Simulation summary

monoclinic Hg1 K2 O4 Si1 (C2) was studied in LDA, where its theoretical energy band gap equals 2.23 eV.
Al-doped 4H-SiC (10^19.95 cm⁻³) grown at 1900 °C with an anion share of 0.5 was studied in our DFT code (r²SCAN), where its decimal logarithm of the hole number density per cubic centimetre equals 19.32, its acceptor ionization energy equals 0.160 eV, its log10 of the solubility limit in cm⁻³ equals 20.30 and its solute supersaturation Δμ equals -0.339 eV.
tetragonal Cu2 Hf1 Te4 Zn1 (P-42m) was studied in r²SCAN+rVV10, where its heat of formation equals -0.49 eV/atom.
Within VASP (PBEsol with hybrid band edges), Ga-doped (10^19.25 cm⁻³) SiGe with x_Ge = 10% and a growth temperature of 800 °C is found to have a decimal logarithm of the hole number density per cubic centimetre of 19.25, a log₁₀ of the charge carried by compensating defects in e per cm³ of 13.39 and a solute supersaturation Δμ of -0.0628 eV.
Within r²SCAN, trigonal P2 Pd2 Zr1 (P-3m1) is found to have a crystallographic density Dx of 7.34 g/cc, a decomposition energy ΔEd (compound minus competing phases) of 25 meV atom⁻¹, a cohesive energy of 5.03 eV/atom and a density of states at the Fermi energy of 0.66 per eV per atom.
Within r²SCAN, cubic Al1 Cu1 Pt2 (Fm-3m) is found to have a heat of formation of -0.70 eV/atom.
Within r²SCAN, scheelite-type lithium scandium tetrafluoride is found to have a heat of formation of -3.90 eV/atom.
Within r²SCAN, against HSE06's band edges, H_i in trigonal Na3RhCl6 (trisodium hexachlororhodate) (P-31c) is found to have a depth of the deepest CTL from the closest band edge of 1.64 eV, a donor energy level below the bottom of the conduction band of 1.64 eV and a Hi acceptor level above the VBM of 2.22 eV.
Within r²SCAN, orthorhombic Mg2 Pt2 Si1 Sn1 (Pmc2_1) is found to have a crystallographic density Dx of 9.10 g/cc, a decomposition energy ΔEd (compound minus competing phases) of 75 meV atom⁻¹, a cohesive energy of 4.47 eV/atom and a density of states at the Fermi energy of 0.30 per eV per atom.
Within r²SCAN+rVV10, a (100)-oriented surface of monoclinic F1 O3 Te1 Y1 (P2_1/m) is found to have an electron affinity (semilocal DFT) of 3.45 eV and an ionisation energy I at the semilocal level of 6.91 eV.
hexagonal As1 Ga1 O1 Sr1 (P6_3mc) was studied in HSE, where its theoretical minimum direct energy gap equals 2.16 eV.
Within our DFT code (r²SCAN), InP (dopant: Mg, doping density: 10^16.3/cm³, growth: 750 °C at anion share 1) is found to have a decimal logarithm of the hole number density per cubic centimetre of 16.29, a log₁₀ of the charge carried by compensating defects in e per cm³ of 13.93 and a solute supersaturation Δμ of -0.219 eV.
ZnSe-based alloy (ZnTe fraction: 11%, dopant: As, doping level: 10^17.3/cm³, growth temp.: 800 °C, anion share: 0.5) was studied in VASP (PBEsol with hybrid band edges), where its decimal logarithm of the hole number density per cubic centimetre equals 12.13, its log10 of the solubility limit in cm⁻³ equals 16.55 and its solute supersaturation Δμ equals 0.206 eV.
Within a learned potential, on slabs that it relaxed and DFT didn't, hexagonal Co2 I1 Y2 (P-6m2) (face: (0 0 1)) is found to have an average surface energy of the equilibrium crystal shape from slabs relaxed with a machine-learned potential rather than DFT of 0.85 J/m², a surface area share of the dominant form in the equilibrium morphology (slabs relaxed by ML potential, not DFT) of 50 %, an equilibrium morphology flatness from MLFF-optimised slabs without DFT re-optimisation of 2.51, a Wulff shape elongation (MLIP-relaxed slabs, no DFT relaxation) of 1, a Wulff particle sphericity Ψ (surface slabs relaxed by a machine-learning force field, not DFT) of 0.82 and a Wulff area fraction of {001} from slabs relaxed with a machine-learned potential and not with DFT of 50 %.
the Al contact to GaP(110) via H-capped 2-atomic-layer AlP was studied in our DFT code (LDA), where its n-type SBH equals 1.60 eV, its log10 of the density of states at midgap equals 13.25 per eV and cm² and its work per unit area to separate the interface into two free surfaces equals 0.926 J/m².
Within r²SCAN, a (211)-oriented surface of tetragonal Nb4 Pt1 Sb2 Si1 (I4/mcm) is found to have a workfunction of 3.86 eV.
CsGdO2 (R-3m) was studied in r²SCAN, with faces that PET-OMat relaxed and DFT didn't, where its E_f of a 5 nm particle (ML-relaxed slabs, no DFT relaxation) equals -2.768 eV/atom.
hexagonal B2 P4 W1 (P6_3mc) was studied in r²SCAN, where its modulus of rigidity equals 127 GPa and its Young's modulus (Y) equals 303 GPa.
cubic Pt1 Y1 (Pm-3m) was studied in r²SCAN+rVV10, where its V/N equals 20.9 Å^3/atom.
A (001)-oriented surface of B33 HfPt was studied in GGA-PBE, where its surface energy γ equals 1.95 J/m².
As measured, Y2O2S (P-3m1) has a band gap of 4.7 eV. Within evGW0, hexagonal diyttrium dioxide sulfide (P-3m1) is found to have a theoretical energy band gap of 5.06 eV.
Hf2NbN3 (P-3m1) was studied in r²SCAN, where its crystallographic density Dx equals 12.02 g/cc, its decomposition energy ΔEd (compound minus competing phases) equals 84 meV atom⁻¹, its cohesive energy equals 7.23 eV/atom and its density of states at the Fermi energy equals 0.32 per eV per atom.
Within HSE, C-face 3C-SiC(111) with a 1:1:1 mixed CCH/H/N termination is found to have an E_vac − E_VBM of 5.64 eV and a χ of 3.41 eV.
Within r²SCAN+rVV10, LiPO3 (Cc) is found to have a weighted surface energy γ̄ (Wulff shape) of 0.73 J/m², a relative area of the most exposed facet family in the Wulff construction of 26 %, an equilibrium morphology flatness of 1.19, an elongation of the Wulff shape of 1.43, a sphericity (Wulff construction) of 0.88 and a formation energy of a 5-nanometer particle of -2.373 eV/atom.